When O at the asymmetric 86° grain boundary (8 -9 1 5)/(4 -3 -1 -15) in hcp Ru (lowest arrangement found, 7.72 solute atoms per nm²) is calculated with RPBE (remark: not checked against measurements; the solute changed the boundary's structure; a lower structure may exist), the segregation energy from its most stable site in bulk Ru (negative if bound) (mean per solute atom) is -2.59 eV.